{"formula": "orthorhombic IrPt2Ni", "sg": "Pmmm", "xc": "hybrid DFT (HSE06)", "remark": "doubtful", "formation energy per atom [eV per atom]": -0.1}
{"formula": "Ta2Hf2GeSi", "sg": "P4mm", "xc": "r2SCAN+SOC", "formation energy per atom [eV per atom]": -0.3}
{"formula": "trigonal KRhS2", "sg": "P-3m1", "xc": "PBEsol+DMFT", "calculated bandgap [eV]": 1.5}
{"formula": "tetragonal Si2GeC", "sg": "P-4m2", "xc": "OFR2", "calculated bandgap [eV]": 0.0}